Computed values

Task: estimate the DFT-r2SCAN result for the (100) surface of RbSc2F7 (Cmmm).
Answer: valence band maximum below the vacuum level 9.3 eV

Q: What does r²SCAN+rVV10 give for the S(101̄1) surface (R3̄)?
A: The valence band maximum below the vacuum level is 5.9 eV.

Q: What does r²SCAN+rVV10 give for the (110) surface of Ag3Sn3Ge2P6 (I-43m)?
A: The valence band maximum below the vacuum level is 5.0 eV.

Q: What does DFT-r2SCAN give for the HLuO(100) surface (P2₁/c)?
A: The valence band maximum below the vacuum level is 5.9 eV.

Task: estimate the r²SCAN+rVV10 result for the GeMgN₂(112) surface (P4̄m2).
Answer: valence band maximum below the vacuum level 5.4 eV

Task: estimate the DFT-r2SCAN result for the (10-10) surface of Sc2S3 (P63/m).
Answer: valence band maximum below the vacuum level 5.8 eV

Q: What does DFT-r2SCAN give for the O₅Rb₃Re(010) surface (P2₁2₁2₁)?
A: The valence band maximum below the vacuum level is 4.3 eV.

Q: What does r²SCAN+rVV10 give for the INOW(010) surface (Pnma)?
A: The valence band maximum below the vacuum level is 6.1 eV.

Task: estimate the DFT-r2SCAN result for the (111) surface of RaF2 (Fm-3m).
Answer: valence band maximum below the vacuum level 7.3 eV

Q: What does DFT-r2SCAN give for the AsKZn(112̄4) surface (P6₃/mmc)?
A: The valence band maximum below the vacuum level is 3.8 eV.

Q: What does DFT-r2SCAN give for the Au₂Bi₄O₉(001) surface (P4̄2₁c)?
A: The valence band maximum below the vacuum level is 4.9 eV.

Q: What does r²SCAN+rVV10 give for the (11-20) surface of KAl3SnP4 (P3m1)?
A: The valence band maximum below the vacuum level is 3.8 eV.

Task: estimate the r²SCAN+rVV10 result for the Ca₂HfN₄Sn(011̄8) surface (R3̄m).
Answer: valence band maximum below the vacuum level 3.7 eV

Q: What does r²SCAN+rVV10 give for the CSe₂(100) surface (Cmce)?
A: The valence band maximum below the vacuum level is 6.0 eV.

Q: What does r²SCAN+rVV10 give for the Cs₂GeMgTe₄(001) surface (C2/c)?
A: The valence band maximum below the vacuum level is 4.2 eV.

Q: What does r²SCAN+rVV10 give for the In₁₁N₁₂Y(010) surface (Pmc2₁)?
A: The valence band maximum below the vacuum level is 4.9 eV.

Q: What does DFT-r2SCAN give for the (10-1) surface of ZnPbP8 (P21/m)?
A: The valence band maximum below the vacuum level is 4.4 eV.

Task: estimate the r²SCAN+rVV10 result for the S₃TeZn₄(102) surface (I4̄2m).
Answer: valence band maximum below the vacuum level 6.0 eV

Task: estimate the DFT-r2SCAN result for the B₂Cs₂KO₆Sc(001) surface (P2₁).
Answer: valence band maximum below the vacuum level 3.9 eV

Q: What does r²SCAN+rVV10 give for the (100) surface of Ag3VSe4 (P-43m)?
A: The valence band maximum below the vacuum level is 4.4 eV.

Task: estimate the DFT-r2SCAN result for the calcite-type BFeO₃(101̄4) surface.
Answer: valence band maximum below the vacuum level 7.0 eV

Task: estimate the DFT-r2SCAN result for the (001) surface of CsDySb2Te5 (Pnma) (remark: 4f levels left out).
Answer: valence band maximum below the vacuum level 5.0 eV

Q: What does DFT-r2SCAN give for the (112) surface of Mg3Sb2 (I41/acd)?
A: The valence band maximum below the vacuum level is 4.4 eV.
Measurements on Mg3Sb2 (P-3m1) find an ionisation energy of 3.8 eV (photoemission threshold).

Task: estimate the r²SCAN+rVV10 result for the AuGa₅Te₈(001) surface (P4̄2m).
Answer: valence band maximum below the vacuum level 4.9 eV